DFT results

## CdSe (P63mc), interstitial Se
r2SCAN+rVV10 with HSE06 band edges results
number of unpaired electrons per defect of charge +2: 0.00
number of unpaired electrons per defect of charge +1: 1
number of unpaired electrons per defect of charge 0: 0.00

## rhombohedral LaOF (R-3m), Mg on La's site
r2SCAN with HSE06 band edges results
remark: further charges may be stable
number of unpaired electrons per defect of charge 0: 1
number of unpaired electrons per defect of charge -1: 0.00

## In6 O12 Te1 (R-3), O self-interstitial
r2SCAN with HSE06 band edges results
number of unpaired electrons per defect of charge +2: 0.00
number of unpaired electrons per defect of charge +1: 1
number of unpaired electrons per defect of charge 0: 0.00
number of unpaired electrons per defect of charge -2: 0.00

## Ti3Sn7O20 (Cmmm), Cr on Sn's site, site 4l at 0 0.5 0.1
r2SCAN with HSE06 band edges results
number of unpaired electrons per defect of charge +2: 0.00
number of unpaired electrons per defect of charge +1: 1
number of unpaired electrons per defect of charge 0: 2
number of unpaired electrons per defect of charge -1: 3

## O2 Si1 (Cc), Al substituting for Si, at (0, 0.13, 0), Wyckoff 4a
r2SCAN with HSE06 band edges results
remark: further charges may be stable
number of unpaired electrons per defect of charge 0: 1
number of unpaired electrons per defect of charge -1: 0.00

## Mo2 S1 Se3 (P3m1), Se self-interstitial
r2SCAN+rVV10 with HSE06 band edges results
number of unpaired electrons per defect of charge +1: 1
number of unpaired electrons per defect of charge 0: 0.00
number of unpaired electrons per defect of charge -2: 0.00

## diamond cubic Si (Fd-3m), Au on Si's site
r2SCAN with HSE06 band edges results
number of unpaired electrons per defect of charge +1: 0.00
number of unpaired electrons per defect of charge 0: 1
number of unpaired electrons per defect of charge -1: 0.00

## Mg1 Te1 (F-43m), Cu substituting for Mg
r2SCAN+rVV10 with HSE06 band edges results
number of unpaired electrons per defect of charge +1: 0.00
number of unpaired electrons per defect of charge 0: 1
number of unpaired electrons per defect of charge -1: 0.00

## Cd1 Mg1 Te2 (R3m), Mg vacancy
r2SCAN+rVV10 with HSE06 band edges results
number of unpaired electrons per defect of charge +2: 0.00
number of unpaired electrons per defect of charge -1: 1
number of unpaired electrons per defect of charge -2: 0.00

## I3 Sc1 (R-3), Hf substituting for Sc
r2SCAN+rVV10 with HSE06 band edges results
remark: further charges may be stable
number of unpaired electrons per defect of charge +1: 0.00
number of unpaired electrons per defect of charge 0: 1

## tetragonal double perovskite Sr2GaSbO6, Mg substituting for Ga
r2SCAN with HSE06 band edges results
remark: further charges may be stable
number of unpaired electrons per defect of charge 0: 1
number of unpaired electrons per defect of charge -1: 0.00

## zinc-blende GaP (F-43m), Ga on P's site
r2SCAN with HSE06 band edges results
number of unpaired electrons per defect of charge +2: 0.00
number of unpaired electrons per defect of charge +1: 1
number of unpaired electrons per defect of charge 0: 0.00
number of unpaired electrons per defect of charge -1: 1
number of unpaired electrons per defect of charge -2: 0.00